First-principles data

elemental silicon, N–Se complex (N_Si–Se_Si), charge +1, atom: Si with 1 N at 1.83 Å and 3 Si at 2.35 to 2.43 Å, 1.8 Å from the defect by HSE06 ΔSCF on r2SCAN geometries (remark: such values missed their lab check; one k-point can split like atoms by about 0.3 eV; the frozen core may make Si's shifts 10 to 20% too large) => Si 2p core-level shift (CLS) referenced to the ideal bulk crystal 1.19 eV
In-substituted wurtzite AlN (8.33% cation-site substitution), stress-free, Al44In4N48 SQS supercell, one configuration, monodomain by PBEsol (remark: not checked against measurements) => stiffness coefficient C11 358 GPa, stiffness coefficient C12 133 GPa, stiffness coefficient C13 105 GPa, stiffness coefficient C33 345 GPa, stiffness coefficient C44 103 GPa
COOH* fragmentation step giving CO* + OH* on an Pt(111) slab by RPBE//rev-vdW-DF2 (remark: not checked against measurements) => energy of reaction with all species adsorbed separately 0.21 eV
AlCpI2 adsorbed on Al-terminated Al3Ti(110) by optB88-vdW//rev-vdW-DF2 (remark: the same calculation in rev-vdW-DF2 missed its lab check on binding energies; some starts fell apart, so it may be short-lived) => free energy of adsorption with harmonic vibrational contributions at 200 °C and 10 Pa -1.02 eV, free energy of adsorption with harmonic vibrational contributions at 300 °C and 10 Pa -0.74 eV, free energy of adsorption with harmonic vibrational contributions at 400 °C and 10 Pa -0.47 eV
a-HfO2 (6.7 OH/nm²), O atom (in CO2; bonded to C, and to Hf of the surface) of reacted CO2 (turned into CHO3 (with OH from the slab, on Hf)), areal coverage of 0.84 per square nanometer by r2SCAN ΔSCF on r2SCAN+rVV10 geometries (remark: not checked against measurements; one small patch, and a learned potential made the glass; other products may be lower) => O 1s binding energy shift relative to O bonded to C in gas-phase CO2 -5.18 eV, O 1s initial-state shift vs. C-bound O in CO2(g) -2.65 eV, electronic relaxation part of the oxygen 1s XPS shift, referenced to O attached to C in CO2 vapour -2.53 eV
gaseous ZrCl4(OH2)⁻, doublet, anion of: aquatetrachlorozirconium by ωB97X-D3(BJ) => ZPE correction 0.806 eV, smallest harmonic wavenumber 34 cm-1, highest ν_harm 3794 cm-1
intermediate in the aqueous oxidation of the Si-Ge bond of SiH(GeH3)F-GeH3 (a cluster model of SiGe) by peracetic acid, 3 further explicit waters, etchant at 1 mol/L, multistep oxidation; at this point: adduct by ωB97M-V/SMD//B3LYP-D4 => bond order (Wiberg) of the Si–Ge linkage to the departing fragment 0.92, intrinsic atomic orbital (IAO) charge on the Si center 0.83 e, IAO-derived partial atomic charge on the Ge being displaced 0.18 e, Wiberg bond order of the new Si–O bond 0.35
isolated neutral Zr–Ru diatomic system, lowest-lying state found, measured from the free-atom dissociation limit by scalar-relativistic CCSD(T) (remark: not checked against measurements) => potential energy of interaction with the atoms 0.5 Å apart 2560.2 eV, potential energy of interaction with the atoms 0.6 Å apart 1440.6 eV, potential energy of interaction with the atoms 0.7 Å apart 861.0 eV, potential energy of interaction with the atoms 0.9 Å apart 303.9 eV, potential energy of interaction with the atoms 1 Å apart 178.5 eV, potential energy of interaction with the atoms 1.1 Å apart 104.7 eV
third transition state in the aqueous cleavage of the Si-B bond of Si(OH)3-BH3⁻ (a cluster model of boron-doped silicon) by water, 3 further explicit waters, in pure water, direct path with no adduct; at this point: Si-O forms, Si-B breaks and 3 H transfers by ωB97M-V/SMD//B3LYP-D4 => bond order (Wiberg) of the Si–B linkage to the departing fragment 0.15, intrinsic atomic orbital (IAO) charge on the Si center 1.83 e, IAO-derived partial atomic charge on the B being displaced -0.37 e, bond order (Wiberg) of the nascent Si–O bond 0.17
cubic rocksalt (B1) AlN with calcium and zirconium substituting 4.17% and 4.17% of the cations, respectively, zero external stress, random alloy modelled by one Al44Ca2Zr2N48 SQS by r2SCAN+rVV10 => N effective coordination number 5.8, average bond length of N 2.043 Å
Rh(100) with one Rh atom 1.8 Å below the surface replaced by Cu by rev-vdW-DF2 (remark: this method missed its lab check on pure metals) => reaction energy ΔE for host + Cu(s) → Cu-substituted host + Rh(s) 0.36 eV, segregation energy relative to the equivalent site 3.7 Å below the surface (negative if this site is favored) -0.05 eV
amorphous In-Ga-Zn-O (In:Ga:Zn = 1:3:6), O atom (bonded to 2 Ga and 1 Zn at 1.84 to 1.90 Å), defect-free, melt-quenched sample 3 by HSE06 on r2SCAN geometries (remark: such values missed their lab check; a learned potential made the glass) => ¹⁷O C_Q 5.71 MHz